| compound | space group | theory | result |
|---|---|---|---|
| Ti2PtSi2 | Immm | HSE | calculated band gap 0.00 eV |
| hcp Re | P63/mmc | r²SCAN | optical reflectivity R at 450 nm 59 %; optical reflectivity R at 550 nm 54 %; optical reflectivity R at 633 nm 55 %; optical reflectivity R at 650 nm 55 % |
| Ba12Cl5F19 | P-62m, #189 | r²SCAN | formation energy -3.95 eV atom⁻¹ |
| barium zirconium nitride (BaZr3N4) | P6_3/mmc, #194 | r²SCAN | V/N 13.8 Å^3/atom |
| HfSe2IBr | P-1, #2 | r2SCAN+rVV10 | unsigned quadrupole coupling constant (QCC) of I 500 MHz; highest-frequency I NQR line 140 MHz; EFG tensor eigenvalue V_zz for Br 17.1 ×10²¹ V/m²; EFG asymmetry parameter η at the Br site 0.88; unsigned quadrupole coupling constant (QCC) of Br 128 MHz; highest-frequency Br NQR line 71.6 MHz |
| K5Nb(CN)8 | I-4 | r2SCAN shifted to the HSE06 gap | refractive index at 589 nm (E ⊥ c) 1.90; refractive index at 589 nm for light polarized along c 1.82 |
| Hf-Cu-Sn compound Hf5CuSn3 | P6_3/mcm, #193 | r²SCAN | avg. Bader charge (Hf) 1.17 e; avg. Bader charge (Cu) -1.24 e; avg. Bader charge (Sn) -1.54 e |
| lead selenide (PbSe) | P6_3/mmc, #194 | r2SCAN+rVV10 | EFG tensor eigenvalue V_zz for Pb 3.04 ×10²¹ V/m²; EFG asymmetry parameter η at the Pb site 0.00; EFG tensor eigenvalue V_zz for Se -1.69 ×10²¹ V/m²; EFG asymmetry parameter η at the Se site 0.00 |
| UOI3 | C2/m, #12 | r2SCAN+rVV10 | electron effective mass m* 31.00 mₑ |
| NiP2TeO9 | Pnma, #62 | r2SCAN+U shifted to the HSE06 gap | direct optical absorption onset E_onset at 1 μm⁻¹ 3.40 eV; calculated optical absorption onset relative to E_g 0.19 eV; direct optical absorption onset E_onset at 10 μm⁻¹ 5.49 eV; direct absorption coefficient at 589 nm 0.00 per μm; maximum theoretical PV efficiency for a 0.5-micrometer-thick absorber (direct absorption only) 1.4 % |
| Sr-Pd-Ag compound Sr6PdAg2 | P2_1/c, #14 | r²SCAN | electronic DOS at the Fermi energy 0.66 per eV per atom |
| scandium gold nitride (Sc3AuN) | Imma, #74 | r²SCAN | L* value 69; CIE a* -2; CIELAB b* (+ yellow, − blue) 2; C* (CIELAB color) 3 |
| rubidium bismuth sulfide (RbBiS2) | R-3m, #166 | r2SCAN+rVV10 | number of 4p electrons per rubidium atom in filled states 6.0; centre of gravity of the occupied Rb 4p states with respect to the top of the valence band -10.35 eV; number of 6s electrons per bismuth atom in filled states 2.0; centre of gravity of the occupied Bi 6s states with respect to the top of the valence band -9.44 eV; number of 6p electrons per bismuth atom in filled states 2.1; number of 3p electrons per sulfur atom in filled states 4.9 |
| lanthanum gold germanide (La2Au3Ge) | Pmm2, #25 | r²SCAN | number of 5d electrons per lanthanum atom in filled states 2.1; occupied La 5d band center relative to the Fermi level -2.81 eV; number of 4f electrons per lanthanum atom in filled states 0.2; occupied La 4f band center relative to the Fermi level -2.11 eV; number of 5d electrons per gold atom in filled states 9.6; occupied Au 5d band center relative to the Fermi level -4.91 eV |
| rubidium lithium mercury chloride (RbLiHg2Cl6) | R-3, #148 | r2SCAN+rVV10 | unsigned quadrupole coupling constant (QCC) of Li 0.0095 MHz; highest-frequency Li NQR line 0.0048 MHz; EFG tensor eigenvalue V_zz for Cl -6.90 ×10²¹ V/m²; EFG asymmetry parameter η at the Cl site 0.49; unsigned quadrupole coupling constant (QCC) of Cl 13.6 MHz; highest-frequency Cl NQR line 7.09 MHz |
| Rb3InSb2 | Ibam | r2SCAN+rVV10 | centre of gravity of the occupied Sb 5s states with respect to the top of the valence band -8.06 eV; number of 5p electrons per antimony atom in filled states 4.2; centre of gravity of the occupied Sb 5p states with respect to the top of the valence band -1.01 eV |